| Crystal | Space group | System | Theory | Remark | Theoretical widest gap near the Fermi level [eV] | Theoretical gap between filled and empty levels [eV] |
|---|---|---|---|---|---|---|
| Pb6SnS7 (lead tin sulfide) | Immm, No. 71 | neutral Cu_i defect, 28-atom supercell | OFR2 | - | 0.313 | 0.000 |
| KAgHfF6 (potassium silver hafnium fluoride) | P312, No. 149 | - | hybrid DFT (HSE06) | - | 5.341 | 5.341 |
| KH4F5 | I41/a, No. 88 | Na_K defect, substituted fraction x = 1/4 | WC | - | 7.614 | 7.614 |
| InAsO4 | Cmcm, No. 63 | - | RS-DDH | - | 4.605 | 4.605 |
| RbKPtTe2 | Imm2 | Cs substituting for Rb, 1 in 8 | GW (G0W0 from r2SCAN) | - | 1.920 | 1.920 |
| ZnHgSeTe | R3m, No. 160 | Cu_Hg defect (next to 3 Se and 1 Te), substituted fraction x = 1/8 | DFT (r2SCAN) | - | 0.234 | 0.000 |
| KAuC2 (potassium gold carbide) | P4/mmm, No. 123 | - | hybrid DFT (HSE06) | - | 2.863 | 2.863 |
| Al5PAs2Sb2 | R3m | neutral Sb-on-P antisite, 70-atom cell | hybrid DFT (HSE06) | - | 1.268 | 1.268 |
| Cd3Se2Te | I-4m2 | - | r2SCAN0 | - | 2.345 | 2.345 |
| Sc2TiVO6 | R3 | neutral V vacancy, 40-atom cell | r2SCAN+D3(BJ)-ATM | not the ground state | 2.221 | 0.000 |
| AlB2PAs2 | Imm2, No. 44 | neutral B_As defect, 30-atom supercell | r2SCAN+rVV10 | - | 0.733 | 0.000 |
| YSc4InN6 (yttrium scandium indium nitride) | P-3m1, No. 164 | - | DFT (PBEsol) | - | 0.288 | 0.288 |